DFT results

- tetragonal Ge5La8Sn (space group I-4, No. 82), neutral La vacancy (V_La) (3-fold site), 28-atom host supercell, chemical potentials taken from the elemental phases: r2SCAN+D3(BJ)-ATM+SOC (remark: doubtful: it includes the strain energy of another functional's geometry) defect formation energy 3.9 eV